Relaxed structures from a DFT study of COOH adsorbed on Ru(10-15) precovered with 0.6 cymene per nm²

They can include metastable forms and reference structures, such as a clean host or a free molecule. Learned potentials proposed many of the starting structures, and made any amorphous part.

A slab (C11H15O2Ru100), relaxed in rev-vdW-DF2 with the first 50 atoms held:
128
Lattice="14.2115 0 0 -6.4626 11.9131 0 0 0 25" pbc="T T F"
Ru 7.378 0.919 6
Ru 6.086 3.301 6
Ru 4.793 5.684 6
Ru 3.501 8.067 6
Ru 2.208 10.449 6
Ru 0.273 0.148 6.134
Ru -1.02 2.53 6.134
Ru -2.312 4.913 6.134
Ru -3.605 7.296 6.134
Ru -4.897 9.678 6.134
Ru 4.793 1.058 6.803
Ru 3.501 3.441 6.803
Ru 2.208 5.824 6.803
Ru 0.916 8.206 6.803
Ru -0.377 10.589 6.803
Ru 11.899 0.287 6.937
Ru 10.607 2.67 6.937
Ru 9.314 5.053 6.937
Ru 8.022 7.435 6.937
Ru 6.729 9.818 6.937
Ru 2.208 1.198 7.607
Ru 0.916 3.581 7.607
Ru -0.377 5.963 7.607
Ru -1.669 8.346 7.607
Ru -2.962 10.729 7.607
Ru 9.314 0.427 7.741
Ru 8.022 2.81 7.741
Ru 6.729 5.192 7.741
Ru 5.437 7.575 7.741
Ru 4.144 9.957 7.741
Ru -0.377 1.338 8.411
Ru -1.669 3.72 8.411
Ru -2.962 6.103 8.411
Ru -4.254 8.485 8.411
Ru -5.547 10.868 8.411
Ru 6.729 0.567 8.544
Ru 5.437 2.949 8.544
Ru 4.144 5.332 8.544
Ru 2.852 7.714 8.544
Ru 1.559 10.097 8.544
Ru 11.25 1.477 9.214
Ru 9.957 3.86 9.214
Ru 8.665 6.242 9.214
Ru 7.372 8.625 9.214
Ru 6.08 11.008 9.214
Ru 4.144 0.706 9.348
Ru 2.852 3.089 9.348
Ru 1.559 5.471 9.348
Ru 0.267 7.854 9.348
Ru -1.026 10.237 9.348
Ru 8.675 1.625 10.011
Ru 7.383 4.006 10.012
Ru 6.088 6.386 10.009
Ru 4.795 8.77 10.009
Ru 3.499 11.153 10.004
Ru 1.565 0.854 10.126
Ru 0.275 3.226 10.126
Ru -1.015 5.619 10.112
Ru -2.309 7.997 10.124
Ru -3.599 10.379 10.12
Ru 6.081 1.759 10.796
Ru 4.79 4.143 10.794
Ru 3.491 6.522 10.798
Ru 2.202 8.909 10.798
Ru 0.913 11.288 10.797
Ru 13.182 0.963 10.937
Ru 11.889 3.369 10.938
Ru 10.584 5.746 10.938
Ru 9.289 8.135 10.954
Ru 8.017 10.509 10.96
Ru 3.475 1.892 11.645
Ru 2.178 4.271 11.649
Ru -0.402 9.031 11.649
Ru -1.688 11.418 11.646
Ru 10.59 1.119 11.726
Ru 9.301 3.503 11.727
Ru 8 5.883 11.735
Ru 0.891 6.655 11.651
Ru 6.709 8.255 11.711
Ru 5.41 10.661 11.707
Ru 0.867 2.041 12.338
Ru -0.394 4.422 12.323
Ru -1.721 6.773 12.332
Ru -2.985 9.146 12.328
Ru -4.251 11.578 12.321
Ru 7.971 1.24 12.474
Ru 6.677 3.628 12.471
Ru 5.383 6 12.47
Ru 4.088 8.388 12.474
Ru 2.799 10.777 12.471
Ru 12.57 2.265 13.133
Ru 11.3 4.576 13.118
Ru 10.01 6.96 13.089
Ru 5.5 1.442 13.233
Ru 4.19 3.812 13.232
Ru 2.897 6.192 13.237
Ru 1.602 8.584 13.235
Ru 8.716 9.336 13.164
Ru 0.313 10.966 13.233
Ru 7.387 11.722 13.164
H 3.088 0.251 14.28
H 4.742 9.251 14.689
C 12.015 2.876 14.994
H 5.71 7.79 15.089
H 1.811 2.13 15.211
O 11.408 3.987 15.15
C 6.808 9.652 15.179
C 6.729 11.078 15.191
C 5.558 8.851 15.328
C 8.071 9.011 15.257
C -4.936 9.797 15.28
C -5.007 11.226 15.293
C -6.282 11.861 15.312
C 2.723 0.138 15.351
H 5.767 11.546 15.409
H 8.106 7.95 15.515
H -3.999 9.31 15.543
H 0.096 0.985 15.626
H -2.263 10.439 15.578
C 2.51 1.567 15.85
H 3.469 2.109 15.828
H 4.75 0.12 16.106
O 12.191 2.148 16.119
C -2.585 11.362 16.084
H 5.193 8.928 16.368
H 2.131 1.578 16.884
H 11.786 2.654 16.862
H -2.86 11.12 17.123

A slab (C11H15O2Ru100), relaxed in rev-vdW-DF2 with the first 50 atoms held:
128
Lattice="14.2115 0 0 -6.4626 11.9131 0 0 0 25" pbc="T T F"
Ru 7.378 0.919 6
Ru 6.086 3.301 6
Ru 4.793 5.684 6
Ru 3.501 8.067 6
Ru 2.208 10.449 6
Ru 0.273 0.148 6.134
Ru -1.02 2.53 6.134
Ru -2.312 4.913 6.134
Ru -3.605 7.296 6.134
Ru -4.897 9.678 6.134
Ru 4.793 1.058 6.803
Ru 3.501 3.441 6.803
Ru 2.208 5.824 6.803
Ru 0.916 8.206 6.803
Ru -0.377 10.589 6.803
Ru 11.899 0.287 6.937
Ru 10.607 2.67 6.937
Ru 9.314 5.053 6.937
Ru 8.022 7.435 6.937
Ru 6.729 9.818 6.937
Ru 2.208 1.198 7.607
Ru 0.916 3.581 7.607
Ru -0.377 5.963 7.607
Ru -1.669 8.346 7.607
Ru -2.962 10.729 7.607
Ru 9.314 0.427 7.741
Ru 8.022 2.81 7.741
Ru 6.729 5.192 7.741
Ru 5.437 7.575 7.741
Ru 4.144 9.957 7.741
Ru -0.377 1.338 8.411
Ru -1.669 3.72 8.411
Ru -2.962 6.103 8.411
Ru -4.254 8.485 8.411
Ru -5.547 10.868 8.411
Ru 6.729 0.567 8.544
Ru 5.437 2.949 8.544
Ru 4.144 5.332 8.544
Ru 2.852 7.714 8.544
Ru 1.559 10.097 8.544
Ru 11.25 1.477 9.214
Ru 9.957 3.86 9.214
Ru 8.665 6.242 9.214
Ru 7.372 8.625 9.214
Ru 6.08 11.008 9.214
Ru 4.144 0.706 9.348
Ru 2.852 3.089 9.348
Ru 1.559 5.471 9.348
Ru 0.267 7.854 9.348
Ru -1.026 10.237 9.348
Ru 8.67 1.623 10.011
Ru 7.378 4.003 10.013
Ru 6.087 6.388 10.012
Ru 4.795 8.77 10.009
Ru 3.501 11.152 10.011
Ru 1.569 0.846 10.123
Ru 0.279 3.229 10.128
Ru -1.014 5.618 10.11
Ru -2.306 7.996 10.126
Ru -3.603 10.379 10.123
Ru 6.078 1.759 10.799
Ru 4.792 4.145 10.796
Ru 3.496 6.525 10.798
Ru 2.204 8.906 10.797
Ru 0.913 11.29 10.798
Ru 13.174 0.972 10.946
Ru 11.88 3.374 10.942
Ru 8.017 10.523 10.935
Ru 10.597 5.745 10.951
Ru 9.296 8.133 10.951
Ru 3.477 1.89 11.647
Ru 2.184 4.275 11.648
Ru -0.396 9.036 11.644
Ru -1.691 11.413 11.648
Ru 10.586 1.12 11.714
Ru 9.294 3.509 11.707
Ru 8.002 5.879 11.714
Ru 0.893 6.653 11.653
Ru 6.702 8.25 11.719
Ru 5.404 10.66 11.718
Ru 0.876 2.043 12.331
Ru -0.405 4.407 12.326
Ru -1.716 6.771 12.338
Ru -2.98 9.139 12.327
Ru -4.238 11.584 12.34
Ru 7.964 1.239 12.477
Ru 6.673 3.625 12.475
Ru 5.385 6.01 12.476
Ru 4.091 8.388 12.476
Ru 2.803 10.774 12.474
Ru 12.568 2.252 13.12
Ru 11.318 4.58 13.135
Ru 10.014 6.971 13.116
Ru 8.71 9.337 13.147
Ru 5.488 1.434 13.237
Ru 4.191 3.815 13.232
Ru 2.904 6.199 13.238
Ru 1.61 8.586 13.235
Ru 0.315 10.966 13.235
Ru 7.426 11.751 13.168
H 8.749 6.154 14.447
H 10.476 0.933 14.651
C 11.271 2.65 14.653
H 5.996 9.326 14.914
H -3.888 11.691 14.938
C 6.955 9.844 15.003
C -4.856 11.171 14.964
O 11.158 3.835 15.118
C 0.432 0.058 15.232
O 10.464 1.736 15.227
C 8.125 9.04 15.229
C -4.837 9.748 15.185
C 6.935 11.262 15.229
H 1.401 1.989 15.326
C 9.044 6.653 15.423
H 10.068 7.093 15.407
H 6.994 7.261 15.453
H -3.894 9.277 15.468
H 6.017 11.741 15.575
C 0.603 1.425 15.835
H -0.323 2.014 15.767
C 7.959 7.654 15.827
H 9.113 5.794 16.108
H 0.881 1.333 16.9
C 7.869 7.779 17.358
H 7.074 8.481 17.648
H 7.649 6.802 17.812
H 8.819 8.147 17.776

A slab (C11H15O2Ru100), relaxed in rev-vdW-DF2 with the first 50 atoms held:
128
Lattice="14.2115 0 0 -6.4626 11.9131 0 0 0 25" pbc="T T F"
Ru 7.378 0.919 6
Ru 6.086 3.301 6
Ru 4.793 5.684 6
Ru 3.501 8.067 6
Ru 2.208 10.449 6
Ru 0.273 0.148 6.134
Ru -1.02 2.53 6.134
Ru -2.312 4.913 6.134
Ru -3.605 7.296 6.134
Ru -4.897 9.678 6.134
Ru 4.793 1.058 6.803
Ru 3.501 3.441 6.803
Ru 2.208 5.824 6.803
Ru 0.916 8.206 6.803
Ru -0.377 10.589 6.803
Ru 11.899 0.287 6.937
Ru 10.607 2.67 6.937
Ru 9.314 5.053 6.937
Ru 8.022 7.435 6.937
Ru 6.729 9.818 6.937
Ru 2.208 1.198 7.607
Ru 0.916 3.581 7.607
Ru -0.377 5.963 7.607
Ru -1.669 8.346 7.607
Ru -2.962 10.729 7.607
Ru 9.314 0.427 7.741
Ru 8.022 2.81 7.741
Ru 6.729 5.192 7.741
Ru 5.437 7.575 7.741
Ru 4.144 9.957 7.741
Ru -0.377 1.338 8.411
Ru -1.669 3.72 8.411
Ru -2.962 6.103 8.411
Ru -4.254 8.485 8.411
Ru -5.547 10.868 8.411
Ru 6.729 0.567 8.544
Ru 5.437 2.949 8.544
Ru 4.144 5.332 8.544
Ru 2.852 7.714 8.544
Ru 1.559 10.097 8.544
Ru 11.25 1.477 9.214
Ru 9.957 3.86 9.214
Ru 8.665 6.242 9.214
Ru 7.372 8.625 9.214
Ru 6.08 11.008 9.214
Ru 4.144 0.706 9.348
Ru 2.852 3.089 9.348
Ru 1.559 5.471 9.348
Ru 0.267 7.854 9.348
Ru -1.026 10.237 9.348
Ru 8.675 1.623 10.009
Ru 7.382 4.003 10.01
Ru 6.087 6.385 10.009
Ru 4.793 8.771 10.007
Ru 3.506 11.153 10.012
Ru 1.571 0.843 10.124
Ru 0.276 3.234 10.113
Ru -1.018 5.617 10.126
Ru -2.305 7.995 10.121
Ru -3.607 10.386 10.124
Ru 6.083 1.759 10.795
Ru 4.785 4.138 10.798
Ru 3.494 6.525 10.797
Ru 2.206 8.904 10.796
Ru 0.912 11.288 10.796
Ru 13.179 0.992 10.938
Ru 11.872 3.365 10.918
Ru 10.581 5.752 10.957
Ru 9.31 8.124 10.958
Ru 8.013 10.498 10.958
Ru 2.186 4.268 11.647
Ru -0.396 9.034 11.646
Ru -1.69 11.42 11.643
Ru 10.592 1.116 11.735
Ru 3.474 1.885 11.652
Ru 9.302 3.498 11.731
Ru 8.002 5.87 11.714
Ru 0.887 6.644 11.652
Ru 6.699 8.272 11.71
Ru 5.424 10.649 11.719
Ru 0.9 2.038 12.322
Ru -0.415 4.4 12.334
Ru -1.699 6.763 12.332
Ru -2.953 9.193 12.319
Ru -4.316 11.568 12.335
Ru 7.973 1.245 12.471
Ru 6.675 3.618 12.471
Ru 5.38 6.005 12.474
Ru 4.089 8.392 12.471
Ru 2.802 10.767 12.475
Ru 12.617 2.179 13.136
Ru 11.316 4.555 13.094
Ru 7.408 11.773 13.114
Ru 5.485 1.427 13.232
Ru 4.192 3.807 13.237
Ru 2.893 6.198 13.235
Ru 10.004 6.951 13.167
Ru 1.605 8.581 13.232
Ru 8.686 9.331 13.159
Ru 0.332 10.972 13.234
H -2.1 9.774 14.278
H 5.96 6.994 14.694
C 12.846 1.394 14.997
H 6.894 5.512 15.096
O 13.457 0.28 15.155
C 9.282 6.669 15.249
C 8.035 7.346 15.185
C 7.994 8.772 15.195
C 6.766 6.577 15.334
C -3.705 7.423 15.291
C -3.737 8.853 15.299
C -4.995 9.525 15.306
H -3.289 11.667 15.274
H 7.043 9.267 15.404
C -2.446 9.641 15.354
H 9.286 5.607 15.505
H -1.017 7.98 15.509
H -2.787 6.911 15.576
H -5.051 10.572 15.599
C -2.609 11.062 15.894
H -1.632 11.571 15.883
C -1.296 8.901 16.042
O 12.342 1.953 16.11
H -0.403 9.545 16.054
H 6.403 6.661 16.375
H 12.548 1.355 16.866
H -2.984 11.055 16.93
H -1.552 8.647 17.084

A slab (C11H15O2Ru100), relaxed in rev-vdW-DF2 with the first 50 atoms held:
128
Lattice="14.2115 0 0 -6.4626 11.9131 0 0 0 25" pbc="T T F"
Ru 7.378 0.919 6
Ru 6.086 3.301 6
Ru 4.793 5.684 6
Ru 3.501 8.067 6
Ru 2.208 10.449 6
Ru 0.273 0.148 6.134
Ru -1.02 2.53 6.134
Ru -2.312 4.913 6.134
Ru -3.605 7.296 6.134
Ru -4.897 9.678 6.134
Ru 4.793 1.058 6.803
Ru 3.501 3.441 6.803
Ru 2.208 5.824 6.803
Ru 0.916 8.206 6.803
Ru -0.377 10.589 6.803
Ru 11.899 0.287 6.937
Ru 10.607 2.67 6.937
Ru 9.314 5.053 6.937
Ru 8.022 7.435 6.937
Ru 6.729 9.818 6.937
Ru 2.208 1.198 7.607
Ru 0.916 3.581 7.607
Ru -0.377 5.963 7.607
Ru -1.669 8.346 7.607
Ru -2.962 10.729 7.607
Ru 9.314 0.427 7.741
Ru 8.022 2.81 7.741
Ru 6.729 5.192 7.741
Ru 5.437 7.575 7.741
Ru 4.144 9.957 7.741
Ru -0.377 1.338 8.411
Ru -1.669 3.72 8.411
Ru -2.962 6.103 8.411
Ru -4.254 8.485 8.411
Ru -5.547 10.868 8.411
Ru 6.729 0.567 8.544
Ru 5.437 2.949 8.544
Ru 4.144 5.332 8.544
Ru 2.852 7.714 8.544
Ru 1.559 10.097 8.544
Ru 11.25 1.477 9.214
Ru 9.957 3.86 9.214
Ru 8.665 6.242 9.214
Ru 7.372 8.625 9.214
Ru 6.08 11.008 9.214
Ru 4.144 0.706 9.348
Ru 2.852 3.089 9.348
Ru 1.559 5.471 9.348
Ru 0.267 7.854 9.348
Ru -1.026 10.237 9.348
Ru 8.677 1.621 10.011
Ru 7.382 4.005 10.012
Ru 6.086 6.385 10.009
Ru 4.793 8.77 10.009
Ru 3.502 11.155 10.009
Ru 1.568 0.853 10.12
Ru 0.277 3.228 10.122
Ru -1.012 5.613 10.114
Ru -2.311 8.003 10.12
Ru -3.599 10.373 10.127
Ru 6.08 1.759 10.795
Ru 4.787 4.144 10.798
Ru 3.497 6.523 10.796
Ru 2.201 8.905 10.8
Ru 0.913 11.289 10.795
Ru 11.875 3.363 10.928
Ru 10.598 5.747 10.936
Ru 13.176 0.967 10.954
Ru 9.298 8.136 10.963
Ru 8.012 10.519 10.958
Ru 3.482 1.893 11.643
Ru 2.182 4.269 11.649
Ru 0.892 6.654 11.648
Ru -1.691 11.419 11.645
Ru 10.592 1.124 11.739
Ru 9.293 3.506 11.735
Ru 8.003 5.893 11.707
Ru 6.712 8.253 11.708
Ru -0.403 9.033 11.653
Ru 5.408 10.656 11.714
Ru 0.862 2.042 12.331
Ru -0.41 4.403 12.336
Ru -1.685 6.785 12.324
Ru -2.997 9.137 12.339
Ru -4.248 11.579 12.321
Ru 7.974 1.242 12.471
Ru 6.676 3.626 12.474
Ru 5.384 6.001 12.47
Ru 4.089 8.39 12.475
Ru 2.794 10.776 12.473
Ru 12.578 2.238 13.095
Ru 11.295 4.621 13.126
Ru 10.04 6.943 13.124
Ru 5.506 1.44 13.235
Ru 4.196 3.813 13.235
Ru 2.895 6.192 13.233
Ru 1.601 8.585 13.238
Ru 8.693 9.344 13.164
Ru 0.31 10.966 13.231
Ru 7.39 11.73 13.162
H 3.058 0.256 14.277
H 4.704 9.275 14.671
C 10.178 5.007 14.791
O 9.88 6.208 15.101
H 5.67 7.823 15.113
H 1.796 2.155 15.19
H 9.853 3.202 15.191
C 6.764 9.685 15.181
C 6.69 11.112 15.191
C 2.689 0.155 15.348
C 5.512 8.888 15.329
C 8.024 9.037 15.251
C -4.981 9.821 15.274
C -5.047 11.252 15.293
C -6.32 11.892 15.32
H 5.723 11.574 15.4
H 8.065 7.976 15.503
H -4.05 9.326 15.542
H 0.071 1.018 15.637
O 9.633 4.072 15.587
H -2.312 10.444 15.594
C 2.49 1.59 15.834
H 3.454 2.123 15.807
H 4.715 0.126 16.107
C -2.626 11.375 16.089
H 5.132 8.983 16.362
H 2.114 1.614 16.87
H -2.905 11.146 17.13

A slab (C10H14Ru100), relaxed in rev-vdW-DF2 with the first 50 atoms held:
124
Lattice="14.2115 0 0 -6.4626 11.9131 0 0 0 25" pbc="T T F"
Ru 7.378 0.919 6
Ru 6.086 3.301 6
Ru 4.793 5.684 6
Ru 3.501 8.067 6
Ru 2.208 10.449 6
Ru 0.273 0.148 6.134
Ru -1.02 2.53 6.134
Ru -2.312 4.913 6.134
Ru -3.605 7.296 6.134
Ru -4.897 9.678 6.134
Ru 4.793 1.058 6.803
Ru 3.501 3.441 6.803
Ru 2.208 5.824 6.803
Ru 0.916 8.206 6.803
Ru -0.377 10.589 6.803
Ru 11.899 0.287 6.937
Ru 10.607 2.67 6.937
Ru 9.314 5.053 6.937
Ru 8.022 7.435 6.937
Ru 6.729 9.818 6.937
Ru 2.208 1.198 7.607
Ru 0.916 3.581 7.607
Ru -0.377 5.963 7.607
Ru -1.669 8.346 7.607
Ru -2.962 10.729 7.607
Ru 9.314 0.427 7.741
Ru 8.022 2.81 7.741
Ru 6.729 5.192 7.741
Ru 5.437 7.575 7.741
Ru 4.144 9.957 7.741
Ru -0.377 1.338 8.411
Ru -1.669 3.72 8.411
Ru -2.962 6.103 8.411
Ru -4.254 8.485 8.411
Ru -5.547 10.868 8.411
Ru 6.729 0.567 8.544
Ru 5.437 2.949 8.544
Ru 4.144 5.332 8.544
Ru 2.852 7.714 8.544
Ru 1.559 10.097 8.544
Ru 11.25 1.477 9.214
Ru 9.957 3.86 9.214
Ru 8.665 6.242 9.214
Ru 7.372 8.625 9.214
Ru 6.08 11.008 9.214
Ru 4.144 0.706 9.348
Ru 2.852 3.089 9.348
Ru 1.559 5.471 9.348
Ru 0.267 7.854 9.348
Ru -1.026 10.237 9.348
Ru 8.674 1.623 10.013
Ru 7.382 4.002 10.012
Ru 6.086 6.384 10.009
Ru 4.791 8.768 10.006
Ru 3.502 11.155 10.012
Ru 1.569 0.847 10.122
Ru 0.279 3.233 10.121
Ru -1.014 5.618 10.111
Ru -2.308 8 10.124
Ru -3.602 10.379 10.123
Ru 6.079 1.758 10.797
Ru 4.787 4.143 10.797
Ru 3.495 6.525 10.798
Ru 2.202 8.905 10.798
Ru 0.912 11.288 10.797
Ru 11.875 3.362 10.936
Ru 10.59 5.745 10.94
Ru 9.299 8.131 10.946
Ru 8.017 10.522 10.933
Ru 13.173 0.967 10.952
Ru 3.474 1.893 11.65
Ru 2.186 4.275 11.647
Ru -0.4 9.034 11.65
Ru -1.698 11.413 11.648
Ru 10.588 1.118 11.738
Ru 9.292 3.499 11.745
Ru 7.998 5.881 11.718
Ru 0.894 6.653 11.651
Ru 6.699 8.246 11.71
Ru 5.403 10.655 11.716
Ru 0.866 2.05 12.322
Ru -0.422 4.41 12.326
Ru -1.708 6.777 12.333
Ru -2.988 9.147 12.332
Ru -4.238 11.584 12.331
Ru 7.967 1.241 12.474
Ru 6.675 3.625 12.474
Ru 5.384 6.01 12.474
Ru 4.089 8.387 12.473
Ru 2.8 10.771 12.474
Ru 12.582 2.245 13.084
Ru 11.3 4.572 13.086
Ru 10.018 6.951 13.113
Ru 8.699 9.342 13.13
Ru 5.485 1.432 13.236
Ru 4.194 3.813 13.236
Ru 2.905 6.199 13.237
Ru 1.608 8.586 13.237
Ru 0.309 10.965 13.234
Ru 7.419 11.758 13.172
H 8.739 6.242 14.499
H 5.869 9.35 14.799
C 6.805 9.901 14.935
C -5.067 11.329 15.034
H -4.124 11.892 15.04
C 8.002 9.132 15.174
C -4.989 9.891 15.176
C 6.721 11.306 15.187
C 0.188 0.149 15.289
H 1.069 2.119 15.438
H 6.915 7.324 15.385
H 5.753 11.755 15.423
C 8.983 6.78 15.467
H 9.984 7.26 15.46
H -4.041 9.461 15.507
H -0.696 2.09 15.675
C 7.848 7.754 15.795
C 0.239 1.535 15.867
H 9.046 5.954 16.191
H 0.383 1.487 16.961
C 7.68 7.907 17.318
H 6.852 8.592 17.553
H 7.463 6.935 17.783
H 8.597 8.312 17.773
